formula & symmetry & case & method & remark & result \\
\hline
2H delafossite copper aluminum oxide & - & biaxially strained by +1.5% in the (10$\bar{1}$0) plane, cell otherwise fixed & DFT-PBEsol & - & conduction-band effective mass 0.63 m₀ \\
Y3Pd3CdPb2 & Amm2 & - & PET-OMat-S (machine-learned potential) & - & min. optical phonon freq. at Γ (imag. as negative) 57.32 1/cm \\
La2NiCdO6 & R3 & R3 order with 43% unlike pairs & optB86b-vdW+U & - & directional harmonic mean hole mass ⟨1/m$_h$*⟩⁻¹ 2.445 m₀ \\
rhombohedral Cs$_2$K$_2$ZnBi$_2$ & R$\bar{3}$m, no. 166 & - & N12 & - & calculated VBM–CBM gap 0.36 eV \\
rhombohedral SnSe$_2$ (tin diselenide) & R$\bar{3}$m, no. 166 & - & rev-vdW-DF2 & - & bulk modulus 28 GPa \\
tetragonal Rh$_2$ZnPdBi$_8$ & I4/mmm, no. 139 & - & DFT (r2SCAN) & - & volume per atom 26.1 Å³/atom \\
trigonal BaOsGeO$_6$ & P312, no. 149 & - & rSCAN & doubtful: the gap is so narrow that the bands may be inverted & conduction-band effective mass 2.63 m₀ \\
tetragonal Ta$_5$VPt$_2$ & P$\bar{4}$m2, no. 115 & (001)-layered antiferromagnetic order & TM & doubtful: it includes the strain energy of another functional's geometry & energy relative to the ferromagnetically initialized configuration 19.67 meV per V atom \\
triclinic Pb$_4$H$_6$Cl$_{10}$Si$_4$ & P$\bar{1}$, no. 2 & 3 GPa & HSE06+D3 & - & volume per atom 21.2 Å³/atom \\
9R-BaRuO3 & R-3m & +2% biaxial strain in the (0001) plane & SevenNet-0 (machine-learned potential) & - & energy difference ΔE with respect to the unstrained lattice 5.937 meV/atom; mean in-plane stress (negative in compression) 3.222 GPa \\
monoclinic C$_2$H$_3$AuClN & P2$_1$/m, no. 11 & 0.5 GPa & r2SCAN+D3(BJ) & - & calculated min. direct gap 3.791 eV \\
rhombohedral Pb$_3$ZnSnS$_5$ & R3m, no. 160 & - & hybrid DFT (HSE06) & - & ρ 6.503 g/cm3; average nearest-neighbor distance 2.717 Å; lattice parameter a 4.032 Å; lattice constant c 52.57 Å; mean Zn-site bond distance (CN = 6) 2.733 Å \\
MnReIr8 & P4/m & spins up-up-down & BLYP & doubtful & energy relative to the ferromagnetically initialized state 5.822 meV per Mn atom \\
tetragonal CoAg & P4/nmm, no. 129 & - & DFT (LDA) & - & elastic modulus C$_{12}$ 102.0 GPa; elastic modulus C$_{13}$ 149.2 GPa; elastic modulus C$_{33}$ 209.3 GPa; elastic modulus C$_{44}$ 75.29 GPa; largest atomic spin magnetic moment 1.577 Bohr magnetons; MCA energy (positive for easy-axis anisotropy) -0.108 meV/atom \\
orthorhombic TiOsPb & Cmcm, no. 63 & - & DFT-PBEsol & - & calculated VBM–CBM gap 0.00 eV \\
K5AgO2Te & P4/mmm & - & MACE-MPA-0 (machine-learned potential) & - & volume per atom 31.0 Å³/atom \\
rhombohedral In$_3$Al$_2$P$_3$As$_2$ & R3m, no. 160 & 1 GPa & DFT (r2SCAN) & - & conduction-band effective mass 0.11 m₀ \\
monoclinic ScWN$_3$ & C2/m, no. 12 & - & DFT (r2SCAN) & - & ΔH$_f$ -1.10 eV/atom \\
double perovskite Cs$_2$AgAsCl$_6$ & - & lattice parameters set to Cs$_2$AgSbCl$_6$ values & GLLB-SC & - & calculated VBM–CBM gap 2.42 eV \\
monoclinic BaHfSb$_2$O$_8$ & C2/m, no. 12 & lattice parameters set to BaHfAs$_2$O$_8$ values & hybrid DFT (HSE06) & - & average nearest-neighbor distance 1.942 Å; mean Sb-site bond distance (CN = 4) 1.863 Å \\
monoclinic TaWMoS$_6$ & Cm, no. 8 & - & BEEF-vdW & - & calculated VBM–CBM gap 0.00 eV \\
VMnCo4Ga2 & R-3m & -1.5% biaxial strain in the (0001) plane & DFT (r2SCAN) & - & volume per atom 11.5 Å³/atom \\
trigonal BaSnV$_2$O$_8$ & P$\bar{3}$m1, no. 164 & - & DFT-PBEsol & - & ΔH$_f$ -2.46 eV/atom \\
tetragonal Ag$_3$NbO$_4$ & I$\bar{4}$2m, no. 121 & - & MS1 & - & calculated VBM–CBM gap 0.61 eV \\